First-principles data

Within DFT-r2SCAN, the (103) surface of TiV2Tc2 (space group I4/mmm) is found to have a work function of 4.31 eV. Within DFT-r2SCAN, NiPtGeSi (001) (space group P21/m) (nonmagnetic calculation) is found to have a work function of 4.53 eV. The (112) surface of HfNiGe (space group Pnma) (no spin) was studied in DFT-r2SCAN, where its work function equals 4.39 eV. SmTc2Si2 (105) (space group I4/mmm) was studied in DFT-r2SCAN, where its work function equals 3.74 eV. CaPaSb2 (001) (space group I41/amd) was studied in DFT-r2SCAN, where its work function equals 3.91 eV. The (11-20) surface of Zr2WRe3 (space group R-3) was studied in DFT-r2SCAN, where its work function equals 3.88 eV. Cr3Si-type Ti3Pt (321) was studied in DFT-r2SCAN, where its work function equals 3.60 eV. Ti3SeS (001) (space group P4/nmm) was studied in r²SCAN+D4, where its work function equals 4.26 eV. Within r²SCAN+rVV10, V8GaC4 (40-1) (space group C2/m) is found to have a work function of 4.06 eV. The (001) surface of Ti3Ru6AlSi2 (space group Fddd) was studied in DFT-r2SCAN, where its work function equals 4.48 eV. Within r²SCAN+rVV10, Nb3Si5As (20-1) (space group C2) is found to have a work function of 4.45 eV. Au2InAl3 (0001) (space group R-3m) was studied in DFT-r2SCAN, where its work function equals 4.05 eV. CaTa8C8 (010) (space group Cmmm) was studied in DFT-r2SCAN, where its work function equals 2.57 eV. La2Ir2O7 (010) (space group Cmc21) was studied in DFT-r2SCAN, where its work function equals 4.89 eV. Ti2Al2N (0001) (space group P-3m1) was studied in DFT-PBEsol, where its work function equals 4.09 eV. Mn5Co2N (010) (space group Cmmm) was studied in DFT-r2SCAN, where its work function equals 3.82 eV.